Computed values

1. amorphous oxide of Ga and Zn in the atomic ratio 5:1, Ga atom (neighbours O at 1.82, 1.84 and 1.85 Å; H at 1.62 Å; nearest metal Ga at 3.11 Å; 1.62 Å from the defect) at an O vacancy holding one H (charge -1; as H on metal; the missing O was bonded to 3 Ga; nearest metals Ga at 1.8 Å, Ga at 1.8 Å, Ga at 2.5 Å, Ga at 3.4 Å and Ga at 3.7 Å): r2SCAN ΔSCF (remark: not checked against measurements; a learned potential made the glass; metals trap two of the electrons; without the cell's charged background, about 0.2 eV higher per unit of positive charge) Ga 2p core-level binding energy shift relative to the Ga average in the defect-free film -0.05 eV